DFT results

Formula & Symmetry & System & Functional & Magnetic moment [μB per atom] & observed \\
\hline
FeMnP$_{2}$Se$_{6}$ & - & two-dimensional (2D) nanosheet & r²SCAN & 0.9 & - \\
nickel (Ni) & I4/mmm, #139 & - & WC & 0.0 & Ni (Fm-3m): saturation moment per atom = 0.6 μB (bulk) \\